DFT results

Formula	Case	Theory	Remark	Kinetic energy of the substrate at t = 0.7 fs [eV]	Kinetic energy of the substrate at t = 4 fs [eV]	Kinetic energy of the substrate at t = 7.3 fs [eV]	Kinetic energy of the substrate at t = 10.8 fs [eV]	Kinetic energy of the substrate at t = 14.7 fs [eV]	Kinetic energy of the substrate at t = 19.4 fs [eV]
adsorbate-free W(100)	one impact of a neutral 8 eV He atom, normal incidence, impact parameters 1.19 Å to top-layer W and 1.11 Å to W at depth 1.5 Å, slab at 0 K, depth measured from the topmost host atom, positive inward	r2SCAN molecular dynamics	one trajectory, not a mean	0.00	0.00	0.00	0.00	0.02	0.12